* Se2Te3Zn5 (space group C2, No. 5): DD-RSH-CAM calculated bandgap 2.55 eV